Calculated properties

When an In atom (bonded to 5 O; 3.08 Å from the defect) at an O vacancy holding one H (charge -1; as H on metal; the missing O was bonded to 1 Ga and 2 Zn; nearest metals Ga at 1.8 Å, Zn at 2.3 Å, Zn at 2.7 Å, In at 3.1 Å and Ga at 3.8 Å) in low-density amorphous InGaZnO4 (4.75 g/cm³) is calculated with DFT-r2SCAN (remark: such values missed their lab check, which had only other elements; a learned potential made the glass; metals trap two of the electrons, and in HSE06 such forms are almost never as stable as charge +1), the ¹¹⁵In quadrupolar coupling constant C_Q is -116 MHz and the asymmetry parameter of the nuclear quadrupole interaction is 0.72.
When the reaction Si-H + CH3OH → Si-OCH3 + H2 of one molecule with one Si-H bond in hydrogenated amorphous silicon carbon nitride (SiCN:H) with 39 at.% H (model composition Si36N22C28H54) (at one 1.49 Å bond picked as typical, with the attacked Si bonded to 1 H, 2 N and 1 C, and the leaving H to 1 Si, before the molecule comes) is calculated with r²SCAN+rVV10 (remark: the glass is a bond-switching model), the Bader charge on the attacked Si atom is 2.91 e and the atoms-in-molecules (AIM) net charge of the leaving hydrogen is -0.68 e.
When pyridine adsorbed on chlorinated rutile TiO2(110), with 2.6 terminal Cl and 2.6 bridging Cl per nm² (coverage 0.87 per nm², intact) is calculated with r²SCAN+rVV10, the substrate deformation energy E_def,sub is 0.47 eV, the molecular deformation energy on adsorption is 0.02 eV, the E_int between the deformed adsorbate and surface is -2.06 eV and the E_c^nl contribution to E_ads is -0.47 eV.
When the gas-phase reaction Pt(CO)3(PH3) → Pt(CO)2(PH3) + CO is calculated with CCSD(T)//PBE0-D3(BJ) (remark: not checked against measurements), the BDE_298 is 54.1 kJ/mol.
When the gas-phase dissociative electron attachment e⁻ + Si(OH)2(OMe)2 → Si(OH)(OMe)2 + OH⁻ is calculated with PBE0-D3(BJ)//ωB97X-D3(BJ) (remark: not checked against measurements), the E_th (thermochemical, 0 K) is 4.06 eV.
When Te(iPr)2 adsorbed on bare Cu(111) (associative (non-dissociative) adsorption at 0.67 nm⁻²) is calculated with r²SCAN+rVV10, the substrate deformation energy E_def,sub is 0.04 eV, the molecular deformation energy on adsorption is 0.12 eV, the E_int between the deformed adsorbate and surface is -1.92 eV and the E_c^nl contribution to E_ads is -0.68 eV.
We ran ωB97M-V with measured sublimation enthalpies and rev-vdW-DF2's formation energy of the solid on the reaction 2 MoOCl4(g) + 7 SiH2I2(g) → MoSi2(s) + MoO2Cl2(g) + 3/2 SiCl4(g) + 7/2 SiI4(g) + 7 H2(g) (remark: this method missed its lab check) and found that its enthalpy of reaction at 298 K is -7.66 eV.
We ran DFT-r2SCAN on a Si dangling bond (backed by two C and one N) near the interface of nitrided SiO2 on 4H-SiC(11-20) (0.6 Å into the 4H-SiC from interface 1, total charge +1, reaction: among the atoms of Si-H, a step that forms C-H) (remark: one path at one site in one model; a more direct path may be much lower; the end is hardly a minimum; the end differs between HSE06 and r2SCAN; only H's modes are counted, with one too many at the saddle; the same calculation in HSE06 missed its lab check) and found that its vibrational zero-point term in the forward activation barrier for ¹H is 0.027 eV, its zero-point vibrational energy (ZPVE) correction to the forward barrier height, deuterium case is 0.019 eV, its ZPE(transition state) − ZPE(final state) for hydrogen is -0.010 eV, its zero-point shift of the backward barrier, ²H is -0.007 eV, its ZPE correction to ΔE_rxn with ordinary hydrogen (protium) is 0.036 eV and its reaction ZPE change, products minus reactants, with D is 0.026 eV.
We ran r²SCAN+rVV10 on P42/nmc-phase HfO2 whose cation sites are 6.25% Y and whose O sites are 1.56% vacant, the vacancies compensating the dopant (in-plane cell vectors of the polar phase's (001) plane scaled by -2% biaxial strain, own orientation of lowest energy, one special quasi-random Hf30Y2O63 cell) (remark: this method missed its lab check) and found that its mean static k value at fixed strain is 38.3, its clamped static out-of-plane κ for a fourfold axis lying in the film plane is 47.9, its lowest principal static dielectric constant at constant strain is 19.9, its intermediate principal component of the static permittivity tensor (clamped) is 40.1 and its largest eigenvalue of the static dielectric tensor at fixed strain is 54.9.
We ran B2GP-PLYP-D3(BJ)//ωB97X-D3(BJ) on the gas-phase dissociative electron attachment e⁻ + SbH2(tBu) → SbH2⁻ + tBu (remark: not checked against measurements) and found that its E_th (thermochemical, 0 K) is 0.81 eV.
When the reaction O-H* + WF6 → O-WF5* + HF on H/O/TiN(111) with a full O layer on the next-layer N sites and an H:O ratio of 1:3, H sitting on O (supercell area of 0.93 nm²) is calculated with RPBE//r²SCAN+rVV10 (remark: r2SCAN+rVV10 missed its lab check on barriers; crowded by its periodic images; the adsorbed molecule is an ion), the reaction barrier from the adsorbed state is 1.35 eV.
When CCHCHC(C)CHC adsorbed on the Rh (211) facet is calculated with rev-vdW-DF2, the minimum adsorbate–surface C–Rh distance is 1.90 Å and the r_max(C–C), adsorbate-internal bonds is 1.45 Å.
When the reaction [C2H3O2]* + MoOF4 → F* + [C2H3O2]MoOF3 at a full inhibitor layer of acetic acid (bound by AcOH + OH* → C2H3O2* + H2O; 3.4 per nm²) on amorphous SiO2 with 4.1 OH per nm² (1.45 nm² cell) is calculated with HSE06-D3(BJ)//r²SCAN+rVV10 (remark: not checked against measurements; one patch of a glass that a learned potential made; the slab has a lower form), the final-state energy with products adsorbed, relative to reactants at infinite separation is -1.06 eV and the ΔE_r for non-interacting reactants going to non-interacting products is -0.17 eV.
We ran DFT (LDA) on a bilayer of H-WSTe (Te-W-S from the bottom) on MoSe2 midway between AbA BaB and AbA CbC stacking (sites lettered from the bottom, anions in capitals, strained to a common lattice) (remark: not checked against measurements) and found that its energy relative to AbA BaB stacking is 44.56 meV per unit cell, its van der Waals gap (distance between facing atomic planes) is 3.434 Å and its electrostatic potential step Δφ across the slab (vacuum above minus below) is -1193.4 mV.
We ran DFT (LDA) on SrTiO3 (perovskite, 4 f.u. cell, 1 Hf in place of Ti) (P1 film in (110) orientation, strained 0% along both in-plane directions, a ≤ b in the pseudocubic basis) (remark: not checked against measurements; for one orientation of the dopants; omits the quantum motion that keeps real SrTiO3 non-polar; includes local shifts around the defects) and found that its mean Ti polar displacement along the a axis is 0.032 Å, its average b-axis polar displacement of titanium atoms is 0.037 Å and its average Ti polar off-centering along c is 0.056 Å.
When (0001)-oriented wurtzite Al0.67Sc0.33N between shorted (110)-oriented molybdenum electrodes (8 cation planes thick, ordered alloy with zigzag chains of the rarer cation, bcc Mo strained to fit the film, abrupt single-domain model, with 1 N added for each outermost cation at its top interface, polarized toward the top interface) is calculated with RPBE on r²SCAN+rVV10 geometries (remark: not checked against measurements; includes any change in the interface's reconstruction), the energy relative to the stoichiometric interface (N2 reference at 0 K, uncorrected) is -1.16 eV per N added.
We ran DFT-PBEsol on the polar Pca2₁ phase of Hf0.5Zr0.5O2 with 12.5 cat.% Sn (at zero stress, single quasirandom Hf14Zr14Sn4O64 supercell without domain walls, tensor axes: 1 long axis, 3 along P (P = 0 in fluorite)) (remark: not checked against measurements) and found that its elastic stiffness C11 is 301 GPa, its elastic stiffness C22 is 372 GPa, its elastic stiffness C33 is 357 GPa, its elastic stiffness C23 is 116 GPa, its elastic stiffness C13 is 76 GPa and its elastic stiffness C12 is 119 GPa.
When a free-standing 0.66 nm thick (100) film of CoSi [P213] (12 atomic layers, both faces Co/Si-terminated and cut 0.87 Å above the next Co/Si layer, with 5.2 H atoms/nm² adsorbed in an ordered layer on the top face) is calculated with DFT-r2SCAN (remark: magnetic here, unlike the bulk, perhaps spuriously), the density of states at the Fermi energy per conductor atom is 0.244 states/(eV atom).
We ran r²SCAN-D4//ωB97X-D3(BJ) on the gas-phase dissociation SnCl(NMe2)2 → SnCl(NMe2) + NMe2 (remark: not checked against measurements) and found that its 0 K bond dissociation energy is 0.74 eV.
When the Co–Cs pair (neutral atoms, isolated) (lowest-energy electronic state found) is calculated with scalar-relativistic r²SCAN, the HOMO energy at 0.7 Å is -1.82 eV, the HOMO energy at 0.8 Å is -3.54 eV, the HOMO energy at 0.9 Å is -4.37 eV, the HOMO energy at 1 Å is -4.46 eV, the HOMO energy at 1.1 Å is -5.01 eV and the HOMO energy at 1.2 Å is -5.90 eV.
We ran harmonic transition-state theory on optB88-vdW//rev-vdW-DF2 on CH2NH2* → CH2* + NH2* on Si-terminated RhSi(011) (MnP-type, b < a < c) (remark: the same calculation in rev-vdW-DF2 missed its lab check on barriers) and found that its log10 of the forward rate coefficient in s⁻¹ at 200 °C is 5.2, its log10 of the forward rate coefficient in s⁻¹ at 300 °C is 6.6, its log10 of the forward rate coefficient in s⁻¹ at 400 °C is 7.6 and its log10 of the reverse rate coefficient in s⁻¹ per surface site at 300 °C, for unit coverages of the reacting species is 0.7.
We ran rev-vdW-DF2//r²SCAN+rVV10 on tetrakis(dimethylamido)hafnium adsorbed on a full inhibitor layer of benzaldehyde (bound by benzaldehyde → C7H5O* + ½ H2; 2.0 per nm²) on clean (110) surface of tungsten (supercell area of 1.48 nm²) (remark: not checked against measurements) and found that its non-dissociative adsorption energy (negative if bound) is -0.68 eV.
When slip by 1/3[1-100] on (0001) in hexagonal CdSe (cadmium selenide) [P6_3mc, #186] (glide set) is calculated with DFT-r2SCAN, the slip vector magnitude is 2.506 Å.
When the gas-phase electron-impact dissociative ionization e + HfCl(OH) → HfCl⁺ + OH + 2e is calculated with r²SCAN-D4//ωB97X-D3(BJ) (remark: not checked against measurements; the spin-orbit correction may lower a closed shell slightly too much), the E_th (thermochemical, 0 K) is 12.61 eV.
We ran r²SCAN+rVV10//rev-vdW-DF2 on Ti(CH3CH(CH3)O)3(CH3C(CH3)O) adsorbed on Si-terminated C54-TiSi2(111) (remark: the same calculation in rev-vdW-DF2 missed its lab check) and found that its E_f (vs. Ti(s), CH4(g), H2O(g), H2(g)) is 4.01 eV.
When the perovskite phase of SrZrO3 (film orientation (001), biaxial strain 0%, space group Pnma (No. 62), pseudocubic frame with a ≤ b) is calculated with PBEsol on r²SCAN+rVV10 geometries (remark: this method missed its lab check), the optical dielectric constant along the a axis is 4.67, the ion-clamped dielectric constant along b is 4.65 and the optical dielectric constant along the c axis is 4.68.
We ran PBEsol on r²SCAN+rVV10 geometries on a free-standing (101) slab of tetragonal (P42/nmc) ZrO2 with 5 cation layers (H2O adsorbed on both surfaces at 3 per 45 Å² each, indexed to lattice parameters 3.6, 3.6 and 5.2 Å) (remark: not checked against measurements; sensitive to the arrangement of H) and found that its magnitude of the vacuum-level offset between the two faces is 0.00 eV.
When an In atom (bonded to 6 O at 2.11 to 2.56 Å) in amorphous In2O3 (a-In2O3) (quenched structure 1, no defects) is calculated with DFT-r2SCAN (remark: such values missed their lab check, which had only other elements; a learned potential made the glass), the ¹¹⁵In quadrupolar coupling constant C_Q is -212 MHz and the asymmetry parameter of the nuclear quadrupole interaction is 0.63.
We ran PBE0-D3(BJ)/SMD//B3LYP-D4 on the aqueous cleavage of the Si-Si bond of SiH2(OH)-SiH2F (a cluster model of silicon) by OH⁻ (3 further explicit waters, etchant at 1 mol/L, associative path) (remark: this method missed its lab check; the change with temperature is unreliable) and found that its log10 k (Eyring, per bond, k in s⁻¹, 80 °C, 1 M etchant) is 5.5.
We ran r²SCAN+rVV10 on an unsupported (111) nanosheet comprising 5 cationic layers of orthorhombic Pbcn-HfO2 (hkl in the 4.9 × 5.7 × 5.2 Å cell setting, NH-for-O substitution at 2 per 48 Å² on each face) (remark: not checked against measurements; it may have no barrier to the lower form; sensitive to the arrangement of H; only metastable) and found that its distance between cation planes 1 and 2, counting from the side with the higher vacuum potential is 2.984 Å, its distance between cation planes 2 and 3, counting from the side with the higher vacuum potential is 3.031 Å, its distance between cation planes 3 and 4, counting from the side with the higher vacuum potential is 2.971 Å and its distance between cation planes 4 and 5, counting from the side with the higher vacuum potential is 2.843 Å.
We ran transition-state theory on rev-vdW-DF2//r²SCAN+rVV10 on the reaction Ru(tmm)(CO)3 → Ru(tmm)(CO)2* + CO (Ru(tmm)(CO)3 = tricarbonyl(trimethylenemethane)ruthenium) at a full inhibitor layer of (dimethylamino)trimethylsilane (bound by SiMe3(NMe2) + H* → SiC3H9* + C2H7N; 2.8 per nm²) on Cu2O(100) with 5.6 bridging OH/nm² (model of native copper oxide) (cell footprint 1.43 nm², gas pressure set to 10 Pa) (remark: not checked against measurements; from a constrained structure, not a true saddle; the final products' energy is unknown; with estimated vibrations) and found that its log10(net TOF / s⁻¹) at 150 °C, without competing reactions is -46.4, its log10(net TOF / s⁻¹) at 250 °C, without competing reactions is -37.8 and its log10(net TOF / s⁻¹) at 350 °C, without competing reactions is -31.9.
We ran transition-state theory on optB88-vdW//r²SCAN+rVV10 on bis(ethylcyclopentadienyl)ruthenium adsorbed on a full inhibitor layer of hexafluoroacetylacetone (enol) (bound by Hhfac → C5HO2F6* + ½ H2; 2.5 per nm²), less one molecule per cell, on clean (0001) surface of ruthenium (cell footprint 1.57 nm², gas pressure set to 10 Pa) (remark: not checked against measurements; with estimated vibrations) and found that its log10 of the equilibrium fractional coverage by the intact molecule at 250 °C, ignoring reactions is -0.1.